When a Ga atom (bonded to 4 O; 3.65 Å from the defect) at interstitial H (charge +1; as a hydroxyl; nearest metals Ga at 2.4 Å, Ga at 2.4 Å, Ga at 2.7 Å, In at 3.1 Å and Ga at 3.1 Å) in non-crystalline In–Ga–Zn oxide with [In]:[Ga]:[Zn] = 1:4:1 is calculated with HSE06 on r²SCAN geometries (remark: such values missed their lab check; a learned potential made the glass), the ⁷¹Ga NMR quadrupolar coupling parameter C_Q is 17.7 MHz. We ran LAK on r²SCAN geometries on a Ga atom (bonded to 5 O; 3.65 Å from the defect) at an O vacancy (charge 0; the missing O was bonded to 3 Ga and 1 Zn; nearest metals Ga at 1.6 Å, Ga at 1.8 Å, Ga at 2.1 Å, Zn at 2.7 Å and Ga at 3.5 Å) in gallium zinc oxide (amorphous, 5 Ga per 1 Zn) (remark: such values missed their lab check; a learned potential made the glass) and found that its ⁷¹Ga NMR quadrupolar coupling parameter C_Q is 14.9 MHz. When a Ga atom (bonded to 4 O; 2.38 Å from the defect) at interstitial H (charge +1; as a hydroxyl; nearest metals Ga at 2.4 Å, Ga at 2.5 Å, In at 2.6 Å, Ga at 2.9 Å and In at 3.3 Å) in indium gallium oxide (amorphous, 1 In per 2 Ga) is calculated with HSE06 on r²SCAN geometries (remark: such values missed their lab check; a learned potential made the glass; includes a lasting rearrangement of the glass), the ⁷¹Ga NMR quadrupolar coupling parameter C_Q is 9.3 MHz. When a Ga atom (bonded to 4 O at 1.82 to 1.86 Å) (the higher in coupling of 2 such) in amorphous Ga2O3 (defect-free, quenched sample 6) is calculated with r²SCAN with semicore states (remark: such values missed their lab check; a learned potential made the glass), the ⁷¹Ga NMR quadrupolar coupling parameter C_Q is -10.9 MHz.